Task: estimate the r2SCAN+rVV10 shifted to the HSE06 gap result for BeSnTe4Tl2 in I-42m.
Answer: calculated onset above band gap 0.38 eV, onset of direct absorption at 10 per μm 1.83 eV, direct absorption at 589 nm 19 per μm and efficiency of an ideal solar cell 0.5 μm thick by direct absorption 21.3 %